r2SCAN+rVV10 on rescaled PBEsol geometries predicts that the ledge along [1-11] on the (110)-oriented surface of MoSi2 (C11b structure, unreconstructed, one layer high) (remark: not checked against measurements; not resolved from the numerical error) has a step interaction parameter A (E_int/L = A/w² for step length L and terrace width w) of 156 meV Å.